{"compound": "Mg4IrZn", "space_group": "I4/mcm, No. 140", "method": "HSE06", "density of states within about 0.4 eV of the Fermi energy [states/eV per atom]": 0.353}
{"compound": "CdAl4As4S", "space_group": "R3m, No. 160", "system": "Zn substitutional on Al (site 3 of 4), sublattice concentration 1/16", "method": "r²SCAN", "remark": "doubtful: the moment doesn't fit the electron count, so bands are partly filled on this k-mesh", "calculated widest band gap in the vicinity of the Fermi level [eV]": 1.601, "calculated gap between the highest occupied and lowest unoccupied levels [eV]": 0.000}
{"compound": "(0 0 1)-oriented SrGeSe3 surface", "space_group": "C2/m, No. 12", "system": "t_film = 9.4 Å", "method": "HSE06", "valence band maximum below the vacuum level [eV]": 5.71}
{"compound": "CaMg8Al4", "space_group": "C2/m", "system": "neutral Mg-on-Al antisite, 26-atom cell, from the pure elements", "method": "SevenNet-l3i5 (machine-learned potential)", "defect formation energy [eV]": 0.19}
{"compound": "TaW2Mo", "space_group": "P4mm, No. 99", "system": "neutral antisite Mo on the W sublattice (14-fold site), cell size N_atoms = 32", "method": "HSE06", "density of states within about 0.4 eV of the Fermi energy [states/eV per atom]": 0.360}
{"compound": "NiCO5", "space_group": "P1, No. 1", "system": "two-dimensional structure, 2-layer slab", "method": "r²SCAN", "remark": "doubtful: the run may have ended in a false, metastable or unconverged electronic or spin state", "largest local spin magnetic moment μ_spin [μB]": 1.435}
{"compound": "Ta5Ru", "space_group": "C2/m, No. 12", "method": "MACE-MPA-0 (machine-learned potential)", "minimum optical phonon frequency ω_min at the Γ point (imaginary modes negative) [1/cm]": 110.3}
{"compound": "Pd4Ag3", "system": "slab model of the (101) surface, ~8 Å slab cut parallel to {771} of the cubic parent structure, with Au occupying the outermost Ag sites", "method": "optPBE-vdW", "work function Φ [eV]": 5.06}